wurtzite ZnO, N_O, charge +2, spin 1/2, about Cs symmetry, nucleus: Zn with 4 O at 1.97 to 1.99 Å, 5.01 Å from the atom with the most spin, mean of 2 alike by HSE06 (remark: this charge is never the stable one; the isotropic part lacks core polarization) → a_iso(⁶⁷Zn) 0.96 MHz, Zn-67 anisotropic HFCC A_dip (A∥ = A_iso + 2A_dip) 0.16 MHz
InGaZnO₄ (P2/m, #10), V_Zn, Ga and Zn ordered in rows, charge -1, spin 1/2, about Cs symmetry, nucleus: Zn with 4 O at 1.96 to 2.02 Å, 4.39 Å from the atom with the most spin by DD-PBE0 on HSE06 geometries (remark: this charge is never the stable one; the isotropic part lacks core polarization) → a_iso(⁶⁷Zn) -2.30 MHz, Zn-67 anisotropic HFCC A_dip (A∥ = A_iso + 2A_dip) 0.33 MHz
Si-I, Al_Si–Zn_Si, charge 0, spin 1/2, about Cs symmetry, nucleus: Zn with 3 Si at 2.32 to 2.39 Å and 1 Al at 2.88 Å, part of the defect, 2.39 Å from the atom with the most spin by r2SCAN on HSE06 geometries (remark: the cell is far too small for this state; the isotropic part lacks core polarization) → a_iso(⁶⁷Zn) -9.20 MHz, Zn-67 anisotropic HFCC A_dip (A∥ = A_iso + 2A_dip) 6.57 MHz